At the LDA level, the (112̄0) face of CuCoRu₂ (P6̄m2) (7.8 Å film) (remark: doubtful: it includes the strain energy of another functional's geometry) shows a surface energy of 3.31 J/m². At the r²SCAN level, Sc6RuBi2 (P-62m) shows a lattice constant a of 7.770 Å and a lattice constant c of 3.990 Å. At the HSE06 level, beryllium on the platinum site in CoPtO₂ delafossite (1 in 7) shows a density of states within about 0.4 eV of the Fermi level of 0.081 states/eV per atom. According to PBEsol, Pd₄Cu₂TiY (Pmm2) has a theoretical band gap of 0.00 eV.